Calculated properties

With r²SCAN-D4/SMD//B3LYP-D4 with 12 explicit outer waters, we obtain for the aqueous equilibrium [Ge(H2PO4)2(OH)2(H2O)] + H2O ⇌ [Ge(H2PO4)2(OH)3(H2O)]⁻ + H⁺ (ligand, in any protonation state: phosphate) (remark: the same calculation in ωB97M-V/SMD missed its lab check; the method's mean absolute error on like measurements is 2.6 log units; a species may have a lower form) an acid dissociation constant (pKa) at 25 °C of -0.5.

With r2SCAN, we obtain for an In atom (bonded to 6 O; 3.27 Å from the defect) at interstitial H (charge -1; as H on metal; nearest metals In at 1.9 Å, In at 2.0 Å, Ga at 2.7 Å, In at 3.2 Å and In at 3.2 Å) in amorphous In-Ga oxide (In:Ga = 3:1) (remark: such values missed their lab check, which had only other elements; a learned potential made the glass; usually not the lowest form at this charge; includes a lasting rearrangement of the glass; the sign means little, as η is near 1) a quadrupole coupling constant C_Q of ¹¹⁵In of -281 MHz and an asymmetry η$_{Q}$ of the quadrupole coupling tensor of 0.94.

Calculations on a Ga atom (neighbours O at 1.84, 1.86 and 2.16 Å; nearest metal Zn at 2.99 Å; 2.95 Å from the defect) with the most spin in its sphere at an O vacancy with one H 3.6 Å away (charge 0; as H on metal; the missing O was bonded to 1 In, 2 Ga and 1 Zn; the metals nearest to the vacant site are Ga at 1.8 Å, Zn at 2.7 Å, Ga at 3.0 Å, Ga at 3.4 Å and Ga at 3.7 Å) in amorphous InGaZnO4 of low density (4.75 g/cm³) with LAK on r²SCAN geometries (remark: not checked against measurements; a learned potential made the glass; the isotropic part lacks core polarization; this form is never the stable one in HSE06) yield a Fermi contact term of the ⁶⁹Ga nucleus of 4351 MHz, a ⁶⁹Ga principal HFCC (smallest in magnitude) of 4275 MHz, a gallium-69 principal hyperfine parameter A of intermediate magnitude of 4277 MHz and a largest-magnitude principal value of the ⁶⁹Ga hyperfine tensor of 4501 MHz.

Calculations on a Cl atom (bonded to Al, and to Ir of the surface) of intact adsorbed AlMeCl2 on O-covered Ir(111) (0.25 ML, fcc sites, 2×2) (coverage = 0.98/nm2) with RPBE ΔSCF on r²SCAN+rVV10 geometries (remark: not checked against measurements; at best metastable, as a reacted form is lower) yield a core-level Cl 2p3/2 binding-energy shift (relative to Cl bonded to Al in gaseous AlMeCl2, after adding the adsorbate-free surface's work function) of -1.89 eV.

Calculations on vapor-phase SiH$_{2}$Cl$_{2}$ addition to VOCl$_{3}$ producing V(SiH$_{2}$ClO)Cl$_{4}$ with PBE0-D3(BJ)//ωB97X-D3(BJ) (remark: not checked against measurements) yield a singlet TS enthalpy relative to isolated reactants (T = 298 K) of 107.2 kJ mol⁻¹.

Calculations on gaseous CF3 (name: trifluoromethyl radical) with binary-encounter-Bethe (BEB) theory on G0W0 levels//ωB97X-D3(BJ) (remark: not checked against measurements) yield a k$_{ion}$ (Maxwellian electrons, k$_{BT}$ = 2 eV) of 1.9e-17 m³/s, a k$_{ion}$ (Maxwellian electrons, k$_{BT}$ = 3 eV) of 2.3e-16 m³/s, a k$_{ion}$ (Maxwellian electrons, k$_{BT}$ = 5 eV) of 2.4e-15 m³/s and a k$_{ion}$ (Maxwellian electrons, k$_{BT}$ = 10 eV) of 1.9e-14 m³/s.

Calculations on an intermediate of the gas-phase ligand exchange Ru(EtCp)(dmpd) + AlCl3 → Ru(dmpd)Cl + Al(EtCp)Cl2 (singlet, with both the old and the new bonds; dmpd: 2,4-dimethylpentadienyl) with ωB97X-D3(BJ) yield an Al–C distance (bond formed in the reaction) of 1.98 angstrom and a MBO(Al–C) for the bond formed during the reaction of 1.00.

Calculations on a surface Mo atom (bonded to O and 10 Mo, and to C of the adsorbate; 1.1 Å below the adsorbate-free surface's top heavy atom) beside intact adsorbed tricarbonyl(1,3-cyclohexadiene)ruthenium on Mo(110)-(2×1)-O (θ = 1/2, 3-fold hollow sites) (coverage = 0.89/nm2) with r²SCAN+rVV10 (remark: a bond of the surface opens) yield a bonded Mo–O distance of 2.08 angstrom, a Mo-Mo bond length (min) of 2.60 angstrom, a longest Mo–Mo bond length of 3.22 angstrom and a bond length between surface Mo and adsorbate C of 2.13 angstrom.

With r2SCAN, we obtain for an O atom (bonded to 4 Zn at 1.86 to 2.08 Å) in amorphous gallium-zinc oxide (1:5 Ga:Zn) (quenched, defect-free, sample ID 4) (remark: such values missed their lab check; a learned potential made the glass) a ¹⁷O quadrupolar coupling constant C_Q of 2.78 MHz and an asymmetry η$_{Q}$ of the quadrupole coupling tensor of 0.89.

Calculations on Cl on O's site next to interstitial O in monoclinic ZrO2 (P21/c) (charge -2, spin 1/2, on the O site with 3 Zr at a mean 2.09 Å, about C1 symmetry) with PBEsol on HSE06 geometries yield a summed spin population Σρ(Cl) of 0.01 electrons, a summed spin population Σρ(O) of 0.29 electrons and a summed spin population Σρ(Zr) of 0.69 electrons.

With r2SCAN, we obtain for Sc on Al's site in α-Al2O3 (R-3c) (net spin 0 μB at charge 0 and 1 μB at charge -1) (remark: from an extrapolated curve; such values missed their lab check) a Franck–Condon relaxation energy in charge state -1 after a vertical transition from charge state 0 of 0.96 eV and a Huang–Rhys factor S for relaxation in charge state -1 from the geometry of charge state 0 of 12.

Calculations on an O atom (bonded to 2 In and 1 Ga; 2.89 Å from the defect) at an O vacancy (charge +2; the missing O was bonded to 1 In and 2 Ga; nearest metals Ga at 1.8 Å, In at 1.9 Å, Ga at 2.9 Å, Ga at 3.2 Å and In at 3.7 Å) in amorphous In-Ga oxide (In:Ga = 1:1) with HSE06 on r²SCAN geometries (remark: such values missed their lab check; a learned potential made the glass) yield a ¹⁷O quadrupolar coupling constant C_Q of 5.68 MHz.

Calculations on vacancy-mediated iron diffusion in cubic zirconium(III) nitride (ZrN) (Fm$\bar{3}$m) (Zr-site substitutional–vacancy pair, vacancy also on the Zr site) with RPBE on r²SCAN geometries (remark: not checked against measurements; activation energies built on it missed their lab check) yield a barrier to long-range 3D migration of 2.67 eV and a peak energy of the highest impurity–vacancy exchange step, measured from the most strongly bound impurity–vacancy pair of 2.67 eV.

Calculations on rock-salt CaO with 2 Be for Ca in 16 formula units (one quasi-random cell, stress-free, space group P-1, pseudocubic axes a ≤ b ≤ c, single domain at 0 K and fixed strain) with LDA (remark: not checked against measurements) yield an effective dielectric constant along the c axis over a ±1 MV/cm field range of 13.1, an induced polarisation along the c axis at 1 MV/cm of 1.07 μC cm⁻² and a volumetric capacitive energy density at 1 MV cm⁻¹ along c of 0.54 J/cm³.

With RPBE on rescaled rev-vdW-DF2 geometries, we obtain for H diffusion into the Pd(111) surface (10.1 H/nm² adlayer (6/cell), weakest-bound atom, subsurface ≤ 2.15 Å deep → 2.15–4.3 Å deep, most stable site of each range, rest on the surface) (remark: not checked against measurements) an overall activation energy (no ZPE) of 0.19 eV.

With r²SCAN with a full core hole, we obtain for an O atom (neighbours In at 2.10 Å (which has 3 O), In at 2.10 Å (5 O), In at 2.24 Å (6 O); 2.3 Å from the defect) at an O vacancy (charge 0; the missing O was bonded to 4 In; nearest metals In at 1.4 Å, In at 2.0 Å, In at 2.4 Å, In at 2.8 Å and Zn at 3.7 Å) in amorphous indium-zinc oxide (2:1 In:Zn) (smeared by 1 eV, energy axis anchored to the peak position measured for ZnO) (remark: such values missed their lab check; a learned potential made the glass) an O K-edge absorption onset at a cross section of 0.25 Mb of 530.79 eV, an O K-edge XAS intensity-weighted average energy (IWAE, 528–548 eV) of 538.27 eV, an energy of the 1st of 4 peaks in the oxygen K-edge X-ray absorption spectrum of 532.1 eV, an E$_{peak}$ (O K-edge XAS, 2nd of 4 peaks) of 533.4 eV, an E$_{peak}$ (O K-edge absorption, peak 3 of 4) of 537.4 eV and an E$_{peak}$ (O K-edge XAS, peak 4 of 4) of 545.2 eV.

Calculations on the aqueous conversion of [Cd(C4H5O6)(H2O)6]⁺ (capped trigonal prismatic, singlet, ligand bound by 1 carboxyl O, protonated at alcohol O ×2 and carboxyl O) to [Cd(C4H5O6)(H2O)4]⁺ (octahedral, singlet, ligand bound by 2 carboxyl O, protonated at alcohol O ×2 and carboxyl O) (balanced by liquid water; ligand, in any protonation state: L-tartrate) with PBE0-D3(BJ)/SMD//B3LYP-D4 with no outer waters (remark: not checked against measurements) yield a standard-state Gibbs free energy change (25 °C) of -18.6 kJ mol⁻¹.

Calculations on the reaction AlCl3(g) → AlCl2* + Cl* (dissociative adsorption; AlCl2 goes to the Al adatom and Cl to the Al rest atom) at an adatom and the nearest rest atom (bare Al and bare Al) on clean AlN(0001)-2×2 with Al adatoms (1.00 nm² cell) with rev-vdW-DF2//r²SCAN+rVV10 (remark: r2SCAN+rVV10 missed its lab check on barriers; a barrierless path may exist; a lower path may exist; one fragment hasn't reached its own site; other bonds change too; the saddle may be that of another motion) yield a reverse barrier of 0.62 eV.

With PBEsol at r²SCAN's lattice, we obtain for a hydrogen interstitial complexed with sodium replacing calcium in cubic calcium difluoride (charge 0, C2v symmetry, local vibrational mode: the 2nd highest of 4, a bend or wag of H across its bonds to F and F) a harmonic vibrational wavenumber of 1478 cm^-1.

Calculations on the reaction Al(CH3)3Cl* + Cu* → Al(CH3)2Cl* + Cu(CH3)* on Al/Cu-terminated θ-CuAl2(101) with r²SCAN+rVV10//rev-vdW-DF2 (remark: this method puts whole depositions too far uphill) yield an energy of reaction with all species adsorbed separately of -0.72 eV.

With binary-encounter-Bethe (BEB) theory on G0W0 levels//ωB97X-D3(BJ), we obtain for gaseous S2F2 (name: disulfur difluoride) (remark: not checked against measurements) a k$_{ion}$ (Maxwellian electrons, k$_{BT}$ = 2 eV) of 1.2e-16 m³/s, a k$_{ion}$ (Maxwellian electrons, k$_{BT}$ = 3 eV) of 1.2e-15 m³/s, a k$_{ion}$ (Maxwellian electrons, k$_{BT}$ = 5 eV) of 8.6e-15 m³/s and a k$_{ion}$ (Maxwellian electrons, k$_{BT}$ = 10 eV) of 5e-14 m³/s.

With RPBE//rev-vdW-DF2, we obtain for the reaction Ru(C6H6)(chd)* → Ru(cyclo[CCHCHCHCHCH])(chd)* + H* on Al-terminated RuAl(100) precovered with 1.9 CH3CH(CH2)CH3 per nm² (1.61 nm² cell, chd: 1,3-cyclohexadiene) (remark: the barrier may be too low, as DFT didn't follow the whole path; any barrier to entering the layer is left out) a transition-state level on the energy profile, with the gas-phase reactant as zero of 1.51 eV.

With optB88-vdW//rev-vdW-DF2, we obtain for BH$_{3}$* → BH$_{2}$* + H* on Rh(111) at an hfac precoverage of 1.3 nm⁻² (1.57 nm² cell, hfac: hexafluoroacetylacetonate) (remark: not checked against measurements) an energy of reaction with all species adsorbed separately of -0.06 eV.

Calculations on Na on Ge's site in Ge4Se3S (P-1) (an ordered alloy, on the 2i site with 1 S + 2 Se neighbours at a mean 2.53 Å, in the growth that favours it most, with chemical potentials relative to the elements of -2.17 eV for Na and 0 eV for Ge) with r²SCAN+rVV10 with HSE06 band edges + a hydrogenic model with r²SCAN's band mass (remark: not checked against measurements) yield a defect formation energy ΔH$_{D}$,q (q = 0, E$_{F}$ = E$_{V}$) of 1.02 eV.

With ωB97M-V/SMD//B3LYP-D4, we obtain for Si–N bond scission by N(CH3)4⁺/OH⁻ in water for the Si(OH)3-NHSi(OH)3 cluster model of silicon nitride (3 further explicit waters, etchant at 1 mol/L, its parts already together, associative path) (remark: this method missed its lab check) an electronic energy of the reactant complex relative to the isolated reactants of -107.2 kJ mol⁻¹, an electronic energy of TS1 (Si–O bond formation and H transfer) relative to the separated reactants of -66.9 kJ mol⁻¹, a relative electronic energy of the first intermediate (adduct, separated reactants = 0) of -95.9 kJ mol⁻¹, an E$_{el}$(TS2, H transfer) − E$_{el}$(separated reactants) of -57.2 kJ mol⁻¹, a ΔE$_{elec}$ of INT2 (adduct) vs. separated reactants of -110.6 kJ mol⁻¹ and an electronic energy of the third transition state (Si–N bond breaking) with respect to the separated reactants of -102.2 kJ mol⁻¹.

Calculations on zinc replacing yttrium in cubic yttrium(III) oxide (Ia$\bar{3}$) (charge 0, spin 1/2, on the Y site with 6 O at a mean 2.28 Å, about C1 symmetry, nucleus: Y with 6 O at 2.25 to 2.29 Å, 2.26 Å from the atom with the most spin) with HSE06 (remark: a lower, rearranged state exists; the isotropic part lacks core polarization) yield an A$_{iso}$(⁸⁹Y) of 8.19 MHz and an axial component b of the ⁸⁹Y hyperfine tensor (where A∥ = a + 2b) of 0.17 MHz.

Calculations on the substitutional Co-Cl pair (both on Cu sites) in cubic copper (Cu) (Fm$\bar{3}$m) (supercell size: 108 sites) with RPBE on rescaled r²SCAN geometries (remark: not checked against measurements; only an order of magnitude, with no vibrational entropy) yield a log10 of the equilibrium association constant K = [XY]/([X][Y]) in dilute solution at 100 °C (pair and free-solute concentrations per host atom) of 2.0 and a log10 of the equilibrium association constant K = [XY]/([X][Y]) in dilute solution at 400 °C (pair and free-solute concentrations per host atom) of 1.8.

With ωB97M-V//ωB97X-D3(BJ), we obtain for the reactant complex of the gas-phase abstraction Ru(CH2CHCH2)2(cod) + CH3 → Ru(cyclo[CH2CH2CHCHCH2CHCHCH])(CH2CHCH2)2 + CH4 (doublet; cod: 1,5-cyclooctadiene) (remark: not checked against measurements) a ΔH_298 with respect to the isolated reactants of -3.2 kJ mol⁻¹.

Calculations on scandium replacing hafnium complexed with sulfur replacing oxygen in monoclinic hafnium dioxide (P2$_{1}$/c) (most stable configuration of each charge state) with r2SCAN (remark: not checked against measurements) yield a V$_{rel}$ (q = -1, E$_{F}$ = VBM) of 5.1 Å3, a trace of the relaxation volume tensor for q = -1, E$_{F}$ at the CBM of 4.3 Å3, a formation energy shift per percent of tensile biaxial (001) strain, q = -1, at E$_{F}$ = E$_{V}$ of -284 meV/% and a formation energy strain slope, uniaxial tension ∥ [100], q = -1, E$_{F}$ − E$_{VBM}$ = 0 of -53 meV/%.

With rev-vdW-DF2, we obtain for the reaction CH3NC* → CH3N* + C* on Sc/Si-terminated ScSi(010) (axes c < a < b) (remark: not checked against measurements) an energy of reaction with all species adsorbed separately of 0.56 eV.

Calculations on manganese replacing lanthanum in hexagonal lanthanum(III) oxide (charge +1, spin 3/2, about Cs symmetry, nucleus: La with 7 O at 2.32 to 2.71 Å, 3.36 Å from the atom with the most spin, mean of 3 alike) with PBEsol on HSE06 geometries (remark: this charge is never the stable one) yield a Voronoi spin population of the atom of 0.008 electrons.

With HSE06 on r²SCAN geometries, we obtain for an O atom (bonded to 3 Ga; 3.64 Å from the defect) at an O vacancy holding two H (charge +2; as one H on metal and a hydroxyl; the missing O was bonded to 3 Ga; nearest metals Ga at 1.6 Å, Ga at 2.6 Å, Ga at 3.0 Å, Ga at 3.3 Å and Ga at 3.3 Å) in amorphous Ga-Zn oxide (Ga:Zn = 5:1) (remark: such values missed their lab check; a learned potential made the glass) a ¹⁷O quadrupolar coupling constant C_Q of 5.88 MHz.